Within r²SCAN, ordered Cd0.2Zn0.8S (Imm2, no. 44) is found to have a hole mass (harmonic mean over directions) of 0.470 m_e. Within r²SCAN+D3(BJ)-ATM+SOC, a sheet of CaMgSbI (R-3m) (2 layers) is found to have a hole mass (harmonic mean over directions) of 0.285 m_e.